| Formula | Case | Method | Remark | Bond cleavage energy at 0 K [eV] |
|---|---|---|---|---|
| gas-phase dissociation SiMe3(NEt2) → SiMe2(NEt2) + CH3 | - | B2GP-PLYP-D3(BJ)//ωB97X-D3(BJ) | not checked against measurements | 3.77 |
| SiF₂(OH) → SiF(OH) + F (gas phase) | - | r²SCAN-D4//ωB97X-D3(BJ) | not checked against measurements | 4.79 |
| gas-phase dissociation BMe2(SiCl3) → BMe(SiCl3) + CH3 | - | CCSD(T)//ωB97X-D3(BJ) | not checked against measurements | 4.34 |
| gas-phase dissociation NiF(dmap) → Ni(dmap) + F | dmap: 1-dimethylamino-2-propoxo | PBE0-D3(BJ)//ωB97X-D3(BJ) | not checked against measurements | 5.27 |
| the gas-phase dissociation AlH2(vinyl) → AlH(vinyl) + H | - | CCSD(T)//ωB97X-D3(BJ) | not checked against measurements | 3.63 |
| gas-phase dissociation MoEtCl4 → MoEtCl3 + Cl | - | r²SCAN-D4//ωB97X-D3(BJ) | not checked against measurements | 2.33 |
| Ga(PH₃)(g) dissociating to Ga(g) and PH₃(g) | - | ωB97M-V//ωB97X-D3(BJ) | not checked against measurements | 0.14 |
| gas-phase dissociation Nb(NMe2)4 → Nb(NMe2)3 + NMe2 | - | r²SCAN-D4//ωB97X-D3(BJ) | not checked against measurements | 3.33 |